With LDA, we obtain for monoclinic Ag2Al2SSe3 (No. 5) a volume per atom of 22 Å3/atom.

Calculations on monoclinic Y2Se3 (No. 15) with AM05 yield an orientationally averaged effective hole mass (harmonic average) of 0.426 mₑ.

Calculations on rhombohedral ordered CdSe0.8Te0.2 (No. 166) with mTASK yield a density of states within about 0.2 eV of the Fermi energy of 0.088 states/eV per atom.

Calculations on rhombohedral TlVF6 (No. 166) with PBEsol yield a formation energy per atom of -2.6 eV per atom.

Calculations on tetragonal Be2CdPbSe4 (No. 82) with mBEEF yield a formation energy per atom of -0.6 eV per atom.

With mBEEF, we obtain for NbFePtPd (I-4m2) (on the lattice of VFePtPd) a density of states within about 0.2 eV of the Fermi energy of 0.585 states/eV per atom, a Fermi-surface average of vF of 3.293 10⁵ m/s, a near-EF spin polarization of -46.21 % and a maximum site-projected spin moment of 2.390 Bohr magnetons.

Calculations on ScInAlN3 (P3m1) with r²SCAN+rVV10 yield a theoretical minimum direct energy gap of 2.664 eV.

With r²SCAN+rVV10, we obtain for trigonal ordered Hf0.75Zr0.25Se2 (No. 164) a lattice constant a of 3.762 Å, a c-axis lattice parameter of 24.80 Å, a theoretical density of 6.876 g cm⁻³, a mean distance to the closest neighbouring atom of 2.675 Å, a shortest bond length from Hf to its first coordination sphere of 2.671 Å and a longest Hf–neighbour distance in the first coordination sphere of 2.671 Å.

With PBEsol, we obtain for ZnPbP2 (I-42d) a volume per atom of 23 Å3/atom.

Calculations on Mg5HgO6 (C2/m) with PBEsol yield an orientationally averaged effective hole mass (harmonic average) of 1.147 mₑ, a shear modulus (VRH average) of 79.78 GPa, a Hill-averaged Young's modulus of 203.2 GPa, a Poisson's ratio νH in the Hill approximation of 0.274 and a longitudinal wave velocity of the polycrystalline aggregate of 6.748 km s⁻¹.

Calculations on CaFe2Al3 (P4/mmm) (+2.25% shear strain between [110] and [001]) with HSE06 yield a density of states within about 0.2 eV of the Fermi energy of 0.241 states/eV per atom, a near-EF spin polarization of 0.62 %, a maximum site-projected spin moment of 2.771 Bohr magnetons, an energy difference ΔE with respect to the unstrained lattice of 1.325 meV atom⁻¹ and a τ_shear of 1.152 GPa.

Calculations on TaPt2 (I4/mmm) with PET-MAD-S 1.6 (machine-learned potential) (remark: without LO-TO splitting) yield a highest optical phonon frequency at Γ of 183 cm^-1.

With HSE06, we obtain for tetragonal ordered Sc0.5Al0.5N (No. 141) (under 12 GPa pressure) a theoretical electronic band gap of 2.0 eV.

Calculations on NaLiK2S2 (C2) with B1WC yield a theoretical minimum direct energy gap of 3.304 eV.

Calculations on hexagonal VAuGa (No. 189) with PBEsol+DMFT (remark: not the ground state) yield a largest local d moment surviving at long times in the paramagnet of 2.669 Bohr magnetons and a maximum instantaneous local moment of a d shell of 3.043 Bohr magnetons.

With WC, we obtain for ScCuIn (P63/mmc) a density of states within about 0.2 eV of the Fermi energy of 0.777 states/eV per atom.

Calculations on W3Cr (Fm-3m) with AM05 yield a wavenumber of the lowest-lying optical phonon at the Brillouin zone centre (negative if imaginary) of 176.8 cm^-1.

With r²SCAN+SOC, we obtain for hexagonal MoRu (No. 187) a volume per atom of 15 Å3/atom.

Calculations on rhombohedral MgHgZn3S5 (No. 160) with PBEsol (remark: doubtful) yield a static dielectric constant κ of 10.

Calculations on orthorhombic IrB2 (No. 59) with rSCAN yield a density of states within about 0.2 eV of the Fermi energy of 0.263 states/eV per atom.

Calculations on tetragonal ordered CdSe0.5Te0.5 (No. 115) with PBE0 yield a theoretical electronic band gap of 1.8 eV.

With r2SCAN, we obtain for Li2CdSnSe2Te2 (C2) (remark: without LO-TO splitting) a highest optical phonon frequency at Γ of 347 cm^-1.

With HSEsol+SOC, we obtain for orthorhombic WMo2Cr (No. 44) a theoretical electronic band gap of 0.0 eV.

Calculations on Li2InGaSe4 (I-4) with PET-OMat-S (machine-learned potential) yield a c44 of 23.18 GPa, a Poisson's ratio νH in the Hill approximation of 0.289, a longitudinal wave velocity of the polycrystalline aggregate of 3.617 km s⁻¹, a vt (polycrystal) of 1.970 km s⁻¹ and a Debye temperature derived from elastic moduli of 222.1 K.